NaCd2AlS4 [I-42m] / hybrid DFT (HSE06) / m_e* 0.23 m_0
Zn4Cu [I4/mmm] / r²SCAN+SOC / volume per atom 13 Å³ per atom
RbHgGaF6 [P312] / hybrid DFT (HSE06) / lowest zone-centre optic mode frequency (negative when imaginary) 48.00 cm-1
Be3MgS3Se [P3m1] / BLYP+U / B_0 70 GPa
Pb3Ge5 [Pmm2] / HSE12s / density of states within about 0.4 eV of the Fermi energy 0.152 states/eV per atom
MgNi2O3 [C2/m] / optB88-vdW / maximum atom-resolved spin moment 1.343 μ_B
BaSrZnTeO6 [Cm] / SG4 / m_e* 0.26 m_0
RbLi2Sb [Amm2] / LMBJ (remark: doubtful) / direction-averaged hole mass m_h (harmonic mean) 0.497 m_0
Li2SiN2 [I4/mmm] / DFT (r2SCAN) / volume per atom 14 Å³ per atom
HfZrIn [P4/nmm] / BEEF-vdW / density of states within about 0.2 eV of the Fermi energy 0.917 states/eV per atom
CdHgZn3S3Te2 [Cm] / DFT (r2SCAN) / volume per atom 25 Å³ per atom
Cd2MnI5Cl [Cm], +3% uniaxial strain parallel to [100] / rVV10 / volume per atom 34 Å³ per atom
tantalum hemicarbide (Ta2C) [P-31m] / PET-OMAD-S (machine-learned potential) / enthalpy of formation -0.7 eV atom⁻¹ [experiment: Ta2C (P-3m1): formation enthalpy = -203 kJ/mol (298 K)]
RhGaS [Pmn2_1], -2% uniaxial strain parallel to [010] / DFT (r2SCAN) (remark: without LO-TO splitting) / highest optical phonon frequency at Γ 406 cm-1
SiSn [R-3m], +0.5% uniaxial strain parallel to [0001] / DFT (PBEsol) / density of states within about 0.2 eV of the Fermi energy 0.265 states/eV per atom / average band velocity magnitude at E_F 4.818 10⁵ m/s / energy relative to the unstrained structure 0.202 meV per atom / uniaxial stress σ (positive in tension) 0.461 GPa
RbCuO [I4/mmm] / HSEsol / computed direct band gap 2.687 eV
Co2NiAl3 [P4/mmm] / MACE-MPA-0 (machine-learned potential) / volume per atom 12 Å³ per atom
Ta2Nb2CN [P-3m1] / r²SCAN+SOC / density of states within about 0.2 eV of the Fermi energy 0.365 states/eV per atom
Mg2SeTe [R3m], -2.4% equibiaxial strain in (0001) / PET-OMat-S (machine-learned potential) / volume per atom 30 Å³ per atom
Ba2SrCl6 [P-62m] / DFT (LDA) / direction-averaged hole mass m_h (harmonic mean) 1.072 m_0 / Hill shear modulus 21.67 GPa / polycrystalline Young's modulus (Hill) 56.74 GPa / elastic constant C11 80.58 GPa / elastic constant C12 39.72 GPa
V2O [P-3m1] / DFT (r2SCAN) / enthalpy of formation -1.4 eV atom⁻¹ [experiment: V2O (monoclinic): formation enthalpy = -458 kJ/mol (298 K)]
HfCo2B2 [I4/mmm] / r²SCAN+rVV10 / enthalpy of formation -0.7 eV atom⁻¹
Mo3Zn [Pm-3n] / r²SCAN+rVV10 / enthalpy of formation 0.0 eV atom⁻¹
TaV3Pd4 [I4mm] / DFT (LDA) (remark: doubtful: it includes the strain energy of another functional's geometry) / enthalpy of formation -0.2 eV atom⁻¹
Y2AsO2 [I4/mmm] / SCAN+rVV10 / density of states within about 0.2 eV of the Fermi energy 0.148 states/eV per atom
CuCNSe [P6_3mc], in the unit cell of CuCNS / DFT (PBEsol) (remark: without LO-TO splitting) / highest optical phonon frequency at Γ 2252 cm-1
RbSnInBr4Cl2 [C2], -1.6% equibiaxial strain in (001) / DFT (r2SCAN) / longest Rb–X distance (X = first-shell neighbor) 3.494 Å / strain along the (001) plane normal 2.556 %
Be3Cd2Zn2S7 [R3m] / DFT (PBEsol) / elastic constant C13 48.62 GPa / elastic constant C33 168.5 GPa / elastic constant C44 29.08 GPa / Poisson's ratio (Voigt–Reuss–Hill average) 0.309 / longitudinal wave speed c_L in a polycrystal 5.550 km/s / isotropic aggregate V_S 2.920 km/s
Na3TiCo2O6 [C2/m] / DFT (r2SCAN) / mass per unit volume 4.423 g/cm^3 / mean nearest-neighbour distance 2.078 Å / lattice parameter a 5.238 Å / cell length b 8.899 Å / c lattice constant 5.602 Å / conventional unit-cell parameter β 108.0 °
RbScS2O8 [P-3m1] / DFT (PBEsol) / total (electronic + ionic) dielectric constant 8
BaBePH [P3m1] / WC / computed bandgap 1.3 eV
Na2LiO9 [Imm2] / DFT (PBEsol) / computed bandgap 0.0 eV